Computed values

1. tetragonal GeSi₅ (100) (I-4m2), 7.7 Å film, hydrogen-capped: DFT-PBE ionization potential 4.6 eV